Computed values

When tetragonal CaNNi [P4_2/mmc, #131] (no grain boundaries, completely diffuse surface scattering, orientation average) is calculated with PBEsol + a Boltzmann size-effect model (remark: not checked against measurements; its bulk resistivity comes from a calculation that missed its lab check), the resistivity at 295 K for a film thickness of 5 nm is 138 micro-ohm cm, the resistivity at 295 K for a film thickness of 10 nm is 89.5 micro-ohm cm, the resistivity at 295 K for a film thickness of 20 nm is 62.1 micro-ohm cm and the resistivity at 295 K for a film thickness of 50 nm is 43.8 micro-ohm cm. When gaseous GaCl2(NH2) (name: amidodichlorogallium) is calculated with ωB97X-D3(BJ), the distance from the gallium centre to a ligand chlorine atom is 2.121 Å, the gallium–nitrogen distance is 1.792 Å, the Cl–Ga–Cl angle is 119 deg and the angle between the Ga–Cl and Ga–N bonds is 121 deg. When Ru(EtCp)(dmpd) adsorbed on Ru(0001) precovered with 5.0 O per nm² (1.59 nm² cell, dmpd: 2,4-dimethylpentadienyl) is calculated with optB88-vdW//rev-vdW-DF2 (remark: the same calculation in rev-vdW-DF2 missed its lab check on clean surfaces), the adsorption energy E_ads (negative = bound) is -1.73 eV and the ΔΔE_ads vs. clean surface (positive = weaker binding) is -0.24 eV. When the reaction [C6H4N3]* + MoO2Cl2 → Cl* + [C6H4N3]MoO2Cl at a full inhibitor layer of benzotriazole (bound by benzotriazole + OH* → C6H4N3* + H2O; 2.1 per nm²), less one molecule per cell, on amorphous SiO2 with 4.1×10¹⁴ OH/cm² (A = 1.45 nm² per cell) is calculated with ωB97M-V//r2SCAN+rVV10 (remark: not checked against measurements; one patch of a glass that a learned potential made; the reference layer relaxed to a lower form; the slab has a lower form), the reaction energy to the adsorbed products, relative to the separated reactants is -0.29 eV. When Ta on Zr's site beside an adatom of H in free-standing monolayer 1T-ZrS2 is calculated with HSE06 (remark: such values missed their lab check), the charge-state transition level (2+/+) referenced to the VBM is 1.22 eV, the charge-state transition level (2+/+) under the CBM is 0.83 eV, the (+2/+1) charge transition level relative to the vacuum level is -5.89 eV, the charge-state transition level (+/0) referenced to the VBM is 1.46 eV, the charge-state transition level (+/0) under the CBM is 0.59 eV and the (+1/0) charge transition level relative to the vacuum level is -5.64 eV. When the gas-phase ion-pair formation e⁻ + Hf(NH2)(NMe2)3 → Hf(NMe2)3⁺ + NH2⁻ + e⁻ is calculated with r2SCAN-D4//ωB97X-D3(BJ) (remark: not checked against measurements), the E_th (thermochemical, 0 K) is 9.12 eV. We ran r2SCAN on the (111) surface of RhAl [Pm-3m] (15.5 Å slab, relaxed in the 1×1 cell, cut between atomic planes 0.86 Å apart, with Al outermost on one side and Rh on the other, on the side cut with Rh outermost, for the Al atom 0.64 Å below the outermost atom) and found that its outward displacement from the ideal bulk position is 0.03 Å, its in-plane displacement from the bulk position is 0.00 Å, its Bader charge is 1.78 e and its nearest Al–Rh separation is 2.514 Å. We ran HISS on Cl at an interstitial site in amorphous In-Ga-Zn oxide (In:Ga:Zn = 1:1:4 at. ratio) (at a site where it rests at charge -1 as a chloride ion, with Cl bonded to Zn at 2.50 Å, Zn at 2.83 Å, In at 2.84 Å, Fermi level at the conduction band minimum, against ½Cl2) (remark: a learned potential made the glass; not checked against measurements; one site in one model) and found that its formation energy of the defect in the -1 charge state is -1.56 eV. We ran PBEsol ΔSCF on r2SCAN+rVV10 geometries on a Ge atom (bonded to 4 F, and to Cu of the surface) of intact adsorbed GeF4 on Cu(111) (clean surface) (surface coverage 1.14 nm⁻²) (remark: its lab check passed, but had no case like this; a 3p hole stands in for the 3d one; at best metastable, as a reacted form is lower) and found that its BE(Ge 3d5/2) relative to the Fermi edge with single-line experimental calibration is 29.98 eV. We ran PBE0-D3(BJ)/SMD//B3LYP-D4 with 12 explicit outer waters on the reaction [MnCl(H2O)5]²⁺(aq) + Cl⁻(aq) ⇌ [MnCl2(H2O)4]⁺(aq) + H2O (remark: the same calculation in ωB97M-V/SMD missed its lab check; the method's mean absolute error on like measurements is 2.2 log units) and found that its decadic logarithm of the complexation constant at 25 °C is -1.4. When the reaction SiF2(CH3)2* → SiF(CH3)2* + F* on W(110) is calculated with harmonic transition-state theory on rev-vdW-DF2 (remark: this method missed its lab check on barriers; DFT didn't follow the whole path), the 200 °C forward rate constant, log10(k/s⁻¹) is 8.6, the 300 °C forward rate constant, log10(k/s⁻¹) is 9.2, the 400 °C forward rate constant, log10(k/s⁻¹) is 9.6, the log10 k_b (s⁻¹ per site, unit coverages) at 300 °C is 5.5 and the log10 of the reaction probability per gas-surface collision at 300 °C is -3.4. We ran r2SCAN+rVV10 on polar orthorhombic HfO2 with Ti substituting for 12.5% of the cations (no applied stress, one quasirandom Hf28Ti4O64 supercell, single-domain homogeneous reversal, Pbcm-mediated, O crossing from one side of the cation planes to the other) and found that its mean displacement of the anion sublattice relative to the cation sublattice is 0.693 Å and its path-averaged effective charge of an anion is -2.04 e. When the gas-phase dissociative electron attachment e⁻ + ZrCl4(thf) → ZrCl3(thf)⁻ + Cl (thf: tetrahydrofuran) is calculated with ωB97M-V//ωB97X-D3(BJ) (remark: not checked against measurements; a ground state's spin is unsure; spin-contaminated), the E_th (thermochemical, 0 K) is 4.02 eV. When COOH* → CO* + OH* on Al-terminated RuAl(100) is calculated with r2SCAN+rVV10//rev-vdW-DF2 (remark: the same calculation in rev-vdW-DF2 missed its lab check), the activation barrier relative to the adsorbed reactant is 0.57 eV. We ran PBE0-D3(BJ) on gaseous Sc(NHMe)3 and found that its distance from the central Sc to the ligand N atom is 1.996 Å, its intrinsic atomic orbital (IAO) charge of the central Sc atom is 1.35 e and its QTAIM atomic charge q(Sc) at the central atom is 1.98 e. When a Cl atom (bonded to Al, and to Ir of the surface; one of 2 alike) of intact adsorbed AlCl3 on Ir(111) (clean surface) (surface coverage 0.98 nm⁻²) is calculated with r2SCAN ΔSCF on r2SCAN+rVV10 geometries (remark: not checked against measurements), the ΔBE(Cl 2p3/2) vs. Cl bonded to Al in AlCl3(g) (adsorbate-free surface work function Φ added) is -2.43 eV, the Cl 2p3/2 CLS in the initial-state approximation, relative to Cl bonded to Al in gas-phase AlCl3, after addition of the adsorbate-free slab's work function is 0.66 eV and the final-state effect on the Cl 2p3/2 core-electron binding energy shift from Cl bonded to Al in gaseous AlCl3, with energy scales aligned by adding the adsorbate-free surface's work function is -3.09 eV. When an O atom (bonded to 2 Ga and 1 Zn; 3.27 Å from the defect) at an O vacancy (charge +2; the missing O was bonded to 1 Ga and 2 Zn; nearest metals Ga at 1.8 Å, Zn at 2.1 Å, Zn at 2.2 Å, Ga at 3.2 Å and Zn at 3.5 Å) in a-Ga-Zn-O (cation ratio Ga:Zn = 1:1) is calculated with HSE06 on r2SCAN geometries (remark: such values missed their lab check; a learned potential made the glass; the sign means little, as η is near 1), the electric quadrupole coupling constant C_Q of the O-17 nucleus is -5.05 MHz. When polar orthorhombic (Pca21) HfO2 with La on 18.8% of the cation sites and compensating vacancies on 4.69% of the O sites (stress-free, one quasi-random Hf26La6O61 cell, single domain, axis 1 the long one and 3 along the polarization as counted from fluorite) is calculated with LDA (remark: not checked against measurements; the polar phase is strongly distorted), the piezoelectric tensor component d33 is -1.6 pm/V, the piezoelectric tensor component d31 is -1.3 pm/V, the piezoelectric tensor component d32 is -0.4 pm/V, the piezoelectric tensor component d15 is 1.5 pm/V, the piezoelectric tensor component d24 is 5.1 pm/V and the d33,f with in-plane substrate clamping, along c is -2.18 pm/V. When gaseous Ni(CO)3(PMe3) (name: tricarbonyl(trimethylphosphine)nickel) is calculated with B2GP-PLYP-D3(BJ)//ωB97X-D3(BJ) (remark: not checked against measurements; the double hybrid and the other functionals disagree; spin-contaminated; the ion is at best metastable), the anion VDE is -0.26 eV. When the gas-phase dissociative ionization e⁻ + AsH2(NEtMe) → AsH2 + NEtMe⁺ (rearranged) + 2 e⁻ is calculated with r2SCAN-D4//ωB97X-D3(BJ) (remark: not checked against measurements), the E_th (thermochemical, 0 K) is 7.35 eV. When Mn on C's site in C [Fd-3m] (charge -1, no free-carrier scattering, 1e20 defects/cm³) is calculated with HSE06 (partly with r2SCAN force constants) + T-matrix and Boltzmann transport (remark: the same calculation in r2SCAN missed its lab check on dopants that give free carriers; from a small supercell, whose images affect the defect strongly), the lattice thermal conductivity at 300 K with defect scattering from the mass difference only is 756 W/mK and the lattice thermal conductivity κ_L at 300 K including only the force-constant perturbation of the defect is 1080 W/mK. When interstitial In in monoclinic HfO2 [P21/c] (in the lowest form on its migration path) is calculated with HSE06 (remark: a rival form or path lies close; not checked against measurements), the relaxation volume of the defect with charge +1, electron chemical potential at the VBM is 16.3 Å3 and the relaxation volume in charge state +1 with the Fermi level at the conduction band minimum is 16.4 Å3. We ran r2SCAN ΔSCF on HSE06 geometries on an O atom (bonded to 1 Si at 1.63 Å and 2 Hf at 2.02 to 2.35 Å; 3.3 Å from the defect's centre; at the interface) at an O vacancy (charge -1; spin moment 1 μB; 0.2 Å into the monoclinic HfO2 from the interface) in a stack of monoclinic HfO2(001) on amorphous SiO2 (remark: atoms' shifts narrowly missed their lab check; one small model of the interface; the mean of any spin-split line) and found that its XPS binding-energy shift of O 1s from the same atom's defect-free value is -0.34 eV. When the reaction Ni(acac)* → Ni(CH3C(O)CHC(CH2)O)* + H* on Ni/Si-terminated NiSi(010) (axes b < a < c) (acac: acetylacetonate) is calculated with rev-vdW-DF2, the d(C–H) at the transition state for the bond being cleaved is 1.54 Å, the magnitude of the TS imaginary frequency with the slab atoms held fixed is 904 cm-1, the net Bader charge on the adsorbate in the activated complex is -1.47 e and the zero-point vibrational energy correction to the forward reaction barrier is -0.13 eV. When polar orthorhombic (Pca21) ZrO2 with Ca on 3.12% of the cation sites and compensating vacancies on 1.56% of the O sites (in-plane cell vectors of the polar phase's (001) plane scaled by +3% biaxial strain, own orientation of lowest energy, one special quasi-random Zr31CaO63 cell) is calculated with HSE06 on r2SCAN+rVV10 geometries (remark: not checked against measurements), the highest occupied level relative to that of the polar Pca2_1 film, aligned at the anions is -0.02 eV and the conduction band minimum relative to that of the polar Pca21 film (aligned at the anions) is 0.06 eV. When Pt5Al3 [Pbam] is calculated with rev-vdW-DF2, the V/N is 14.7 Å^3/atom. When the reaction Si-O + HF → Si-F + H-O of one molecule with one Si-O bond in amorphous Si2N2O network (3-bond average, typical sites) is calculated with r2SCAN+rVV10 (remark: this method missed its lab check on reaction energies; a learned potential made the glass; at some sites the attacked bond doesn't fully break), the ΔE_rxn (vs. free molecule + empty glass, negative = favourable) is 1.05 eV. We ran harmonic transition-state theory on r2SCAN+rVV10//rev-vdW-DF2 on SiHI2* dissociation into SiHI* and I* on the Si-terminated C49-TiSi2(021) surface (a < c < b) (remark: the same calculation in rev-vdW-DF2 missed its lab check on barriers; the surface itself rearranges; the saddle has no imaginary mode on a rigid slab) and found that its 200 °C forward rate constant, log10(k/s⁻¹) is 11.8, its 300 °C forward rate constant, log10(k/s⁻¹) is 11.9 and its 400 °C forward rate constant, log10(k/s⁻¹) is 11.9. When the wet-etch step in which aqueous OH⁻ breaks the Ge-Si bond of Ge(OSiH3)2(SiH3)-SiH3 (cluster model for SiGe with native oxide on top) (microsolvated by 3 extra waters, 1 mol/L etchant, associative route) is calculated with LC-ωPBE-D3(BJ)/SMD//B3LYP-D4 (remark: this method missed its lab check), the complexation free energy at 25 °C (reactant complex minus separated reactants) is 32.2 kJ mol⁻¹, the Gibbs energy of activation for TS1 measured from the separated reactants (Ge-O formation and H transfer, 25 °C) is 35.3 kJ mol⁻¹, the Gibbs energy change from the separated reactants to the first intermediate (adduct) at 25 °C is 4.0 kJ mol⁻¹, the G(INT2) − G(separated reactants) at 25 °C (bond broken, new group on the center) is 84.2 kJ mol⁻¹, the G_rel of the 3rd TS (H transfer, T = 25 °C, zero at separated reactants) is 81.5 kJ mol⁻¹ and the ΔG(separated reactants → product complex) at 25 °C is -17.6 kJ mol⁻¹. When gaseous InO(OH)⁺ (doublet, cation of: hydroxooxoindium) is calculated with ωB97X-D3(BJ), the ω_1 (harmonic, 6 modes in ascending order) is 150 cm-1, the ω_2 (harmonic, 6 modes in ascending order) is 159 cm-1, the ω_3 (harmonic, 6 modes in ascending order) is 633 cm-1, the ω_4 (harmonic, 6 modes in ascending order) is 753 cm-1, the ω_5 (harmonic, 6 modes in ascending order) is 883 cm-1 and the ω_6 (harmonic, 6 modes in ascending order) is 3810 cm-1. We ran PBEsol on interstitial F in a stack of amorphous SiO2 between Mo(110) electrodes with 1.8 more O per nm² (2.8 angstrom beneath interface no. 1 within the electrode, 8.9×10¹³ per square centimetre) (remark: one site in one model; includes a wider rearrangement of the stack; only its sign was checked against measurements) and found that its shift in electron barrier height (positive if the EWF increases) is -0.07 eV. When a Ga atom (bonded to 4 O; 3.92 Å from the defect) at an O vacancy holding one H (charge -1; as H on metal; the missing O was bonded to 1 In, 1 Ga and 2 Zn; nearest metals Ga at 1.9 Å, Zn at 2.0 Å, In at 2.2 Å, Zn at 2.7 Å and Ga at 3.5 Å) in amorphous InGaZnO4 with a low mass density of 5.53 g cm⁻³ is calculated with r2SCAN (remark: not checked against measurements; a learned potential made the glass; it may ionize in a larger cell; metals trap two of the electrons, and in HSE06 such forms are almost never as stable as charge +1; without the cell's charged background, about 0.2 eV higher per unit of positive charge; with the core hole its sign may differ), the initial-state Ga 1s core-level shift (CLS) from the mean Ga binding energy in the defect-free film is -0.23 eV and the initial-state chemical shift of the Ga 1s XPS binding energy from the same atom's defect-free value is 0.07 eV.